PdZn2 (space group No. 12); r2SCAN meta-GGA; mean bond length between the Zn site and its 12 nearest neighbours: 2.706 Å
Ni3ZnAg2Cu9 (space group No. 8); DFT (PBEsol); mean bond length between the Zn site and its 12 nearest neighbours: 2.619 Å